Simulation summary

C on Si's site near the interface of SiO2 on 4H-SiC(1-100), 2.1 Å into the 4H-SiC from interface 2, at a site bonded to 4 C / DFT (r2SCAN) (remark: one site in one model; shallow levels aren't counted) / stable charge state across the 4H-SiC band gap 0.00 e